Computed values

Formula; System; Method; Remark; Quadrupole coupling eQVzz/h of ⁶⁷Zn [MHz]
ZnO; substitutional K on the Zn site, charge 0, spin 1/2, about Cs symmetry, nucleus: Zn with 4 O at 1.96 to 1.99 Å, 3.34 Å from the atom with the most spin, mean of 2 alike; PBEsol on HSE06 geometries; "another electronic state than HSE06's; the sign means little, as η is near 1"; 3.19